| Formula | Space group | Case | Functional | Remark | Result |
|---|---|---|---|---|---|
| A15 V3Pd | Pm-3n | Ru substituting for Pd, 1 in 8 | HISS | - | electronic density of states near the Fermi level (within about 0.4 eV) 0.686 states/eV per atom |
| monoclinic ordered Zr0.25Ti0.75O2 | Cm | - | DFT-PBEsol | - | atomic volume 12.5 Å³/atom |
| stannite Cu2HgSnTe4 | - | zirconium replacing mercury, 1 in 4 | r2SCAN+D3(BJ) | doubtful | net magnetic moment of the simulation cell (spin only) 0.445 μ_B; max. atomic spin moment m_s 0.230 μ_B |
| tetragonal LaAg8Zn4 | I4/mmm | - | DFT-HSE06 | - | ΔE_f -0.17 eV/atom |
| Sr2HfS4 | Pbam | (100) surface, 18.2 Å film | optPBE-vdW | - | theoretical band gap 1.41 eV |
| tetragonal Mg5GaSn | P4/mmm | cadmium replacing gallium, 1 in 8 | DFT-PBEsol | - | ΔE_sub 0.33 eV |
| rhombohedral SrCa2Mg2Ga2 (11-20) | R-3m | 7.3 Å film | DFT-PBEsol | - | electronic density of states near the Fermi level (within about 0.2 eV) 0.898 states/eV per atom |
| tetragonal Ag7Cu3 | P4/mmm | - | DFT-HSE06 | - | electronic density of states near the Fermi level (within about 0.2 eV) 0.234 states/eV per atom |
| orthorhombic La2Co3RuGe4 | C222 | rhodium replacing cobalt (site 2 of 3), 1 in 9 | DFT-PBEsol | - | electronic density of states near the Fermi level (within about 0.4 eV) 0.666 states/eV per atom; spin polarisation in the vicinity of the Fermi level 9.02 %; max. atomic spin moment m_s 0.557 μ_B |
| tetragonal HfZrMoZn | P4mm | - | DFT-r2SCAN | - | electronic density of states near the Fermi level (within about 0.4 eV) 0.825 states/eV per atom |
| open-framework silicon (Si24) | Cmcm | substitutional rhenium impurity (site 2 of 3), 1 in 36 | DFT-r2SCAN | - | net magnetic moment of the simulation cell (spin only) 1 μ_B; max. atomic spin moment m_s 0.622 μ_B |
| tetragonal AuCu2SbS4 | I-42m | cadmium replacing gold, 1 in 4 | MS-PBEl | - | theoretical widest band gap in the vicinity of the Fermi level 0.744 eV; theoretical energy gap between occupied and unoccupied states 0.000 eV |
| wurtzite AlAs | P63mc | - | DFT-HSE06 | - | m_h* (harmonic average over directions) 0.317 m₀; median energy of optical transitions 5.155 eV |
| orthorhombic cadmium stannate | - | neutral missing tin atom, 28-atom cell, from the pure elements | DFT (LDA) | doubtful: it includes the strain energy of another functional's geometry | defect formation enthalpy ΔH_f 11.90 eV |
| hexagonal In3P2As (10-10) | P63mc | 3.6 Å film | mBEEF | - | electron affinity 3.63 eV |
| hexagonal TiPdSi (10-10) | P-62m | 9.2 Å film | r2SCAN+SOC | - | surface energy σ 2.16 J m-2 |